{"formula": "gas-phase dissociative electron attachment e⁻ + MoCp2F2 → MoCp2F + F⁻", "xc": "ωB97M-V//ωB97X-D3(BJ)", "remark": "not checked against measurements", "thermochemical threshold at 0 K [eV]": 0.55}
{"formula": "aqueous [HfF(OH)2(H2O)4]⁺ ion", "case": "pent. bipyramidal, mult. = 1", "xc": "B3LYP-D4/C-PCM with no outer waters", "maximum harmonic frequency ω_max [cm⁻¹]": 3860}
{"formula": "amorphous gallium-zinc oxide (2:1 Ga:Zn)", "case": "O atom (bonded to 2 Ga and 1 Zn at 1.83 to 2.02 Å), quenched structure 1, no defects", "xc": "HSE06 on r2SCAN geometries", "remark": "such values missed their lab check; a learned potential made the glass", "C_Q(¹⁷O) [MHz]": 6.34}
{"formula": "gas-phase dissociation Hdmamp⁺ → CH3C(CH2)(CH3)OH + NMe2⁺", "case": "parent molecule: 1-dimethylamino-2-methyl-2-propanol", "xc": "ωB97M-V//ωB97X-D3(BJ)", "remark": "not checked against measurements; a ground state's spin is unsure; the ion is taken intact, though it has a lower isomer", "ΔE_diss(0 K) [eV]": 4.76}